At the transition-state theory on rev-vdW-DF2//r2SCAN+rVV10 level, (1,3-cyclohexadiene)(p-cymene)ruthenium adsorbed on a full inhibitor layer of acetic acid (bound by AcOH + OH* → C2H3O2* + H2O; 3.4 per nm²), less one molecule per cell, on OH-terminated amorphous SiO2 (4.1 OH nm⁻²) (1.45 nm² cell, gas at 10 Pa) (remark: not checked against measurements; one patch of a glass that a learned potential made; the slab has a lower form; with estimated vibrations) shows a log10(θ) at adsorption-desorption equilibrium for the intact molecule, 250 °C, reactions ignored of -7.8. According to transition-state theory on rev-vdW-DF2//r2SCAN+rVV10, hydridodimethylaluminium adsorbed on clean TiN (100) facet (1.16 nm² cell, gas at 10 Pa) (remark: not checked against measurements) has a log10(θ) at adsorption-desorption equilibrium for the intact molecule, 250 °C, reactions ignored of 0.0.